Computed values

revPBE run on ordered Zr₀.₅Ti₀.₅N [R3̄m], (0001) in-plane biaxial strain of +1.6% finished: density of states within about 0.2 eV of the Fermi level = 0.392 states/eV per atom
DFT-r2SCAN run on ordered W₀.₂₅Mo₀.₇₅C [P6₃/mmc], (0001) in-plane biaxial strain of -2.4% finished: volume = 10.1 Å³ per atom